DFT (r2SCAN) run on Si_Ni in a-Ni50Ta50, avg. over sites (remark: a learned potential made the glass) finished: Bader charge on the Si atom = -0.56 e, V_Bader(Si) = 14.2 Å3, local magnetic moment of Si = 0 μB, d_NN of Si = 2.27 Å